Q: What does DFT-r2SCAN give for an O atom (bonded to 2 Ga and 1 Zn at 1.82 to 2.07 Å) in underdense amorphous InGaZnO$_{4}$ of density 5.24 g/cm³ (defect-free quenched configuration #4) (remark: such values missed their lab check; a learned potential made the glass)?
A: The quadrupole coupling C_Q of ¹⁷O is 3.54 MHz and the field-gradient asymmetry η is 0.69.